{"compound": "tetragonal F₂Mg (100) surface", "system": "F termination above Mg, from the bulk band edges", "method": "r2SCAN", "EA [eV]": 2.38}